Calculated properties

Q: What does r2SCAN+D4 give for Al₂GeSe₄ (P3̄m1)?
A: The K0 is 34 GPa.

Q: What does r²SCAN give for PbMg₁₅Te₁₆ (I4̄3m)?
A: The K0 is 36 GPa.

Q: What does r²SCAN give for Ag9Cu3V4O16 (P1)?
A: The K0 is 71 GPa.

Q: What does r²SCAN give for Sc₁₅HfO₂₄ (R3̄)?
A: The K0 is 180 GPa.

Task: estimate the r²SCAN result for HfTiNb2C4 (I-4m2).
Answer: K0 283 GPa

Q: What does r²SCAN give for Nb₁₀C₇ (C2/m)?
A: The K0 is 236 GPa.

Task: estimate the r2SCAN+U+rVV10 result for Fe₁₅O₁₆ (P1̄).
Answer: K0 147 GPa

Q: What does r²SCAN give for Pd₄InBi₇ (P4̄3m)?
A: The K0 is 81 GPa.

Q: What does r²SCAN give for BeHf₅N₃ (P3m1)?
A: The K0 is 193 GPa.

Task: estimate the r2SCAN+rVV10 result for CaMg₃Se₄ (P4/mmm).
Answer: K0 63 GPa

Q: What does r²SCAN give for Y₂MgSiO₆ (P2₁/c)?
A: The K0 is 190 GPa.

Task: estimate the GGA-PBEsol result for La₅RhTe₄ (P4/nmm).
Answer: K0 58 GPa